First-principles data

Ag2InAuSn2 [P-4m2] | BEEF-vdW | formation energy: 0.05 eV atom⁻¹
Ti5Ga [Cmmm] | WC (remark: doubtful: it includes the strain energy of another functional's geometry) | formation energy: -0.20 eV atom⁻¹